Simulation summary

Task: estimate the r²SCAN result for MgSe (magnesium selenide) (space group Cmc2₁, #36).
Answer: Debye characteristic temperature from elastic data 260.8 K

Task: estimate the GGA-PBEsol result for the Rh-Ru-Al compound RhRuAl₂ (space group Fm-3m, #225).
Answer: atomic volume 13.1 Å^3/atom